Calculated properties

| Compound | Symmetry | System | Method | Result |
|---|---|---|---|---|
| beta-Si$_3$N$_4$ | P6$_3$/m, no. 176 | (H$_\text{i}$–B$_\text{Si}$) defect complex, charge 0, C1 symmetry, atom: the defect's H, with 1 N as neighbours | r2SCAN | H...N separation to the closest acceptor toward which the N-H bond is directed 2.01 Å; D···A distance (N–H···N, nearest acceptor faced by the bond) 2.83 Å; N–H···N bond angle for the closest acceptor that N–H points towards 137 degrees |
| hexagonal GaN | - | (N$_\text{i}$–H$_\text{i}$) defect complex, charge state +1, C1 symmetry | PBEsol at r2SCAN's lattice | H···N distance from the defect H atom to the nearest acceptor it points toward 2.038 Å; nitrogen–hydrogen bond distance in the defect center 1.051 Å |